We ran r2SCAN+rVV10 on CrGeOS (Amm2) and found that its density of electronic states at εF is 0.51 per eV per atom.
We ran r2SCAN+U on rhombohedral CoCmO3 (R-3c) and found that its VB1–VB2 splitting in the spin channel of the VBM is 0.00 eV.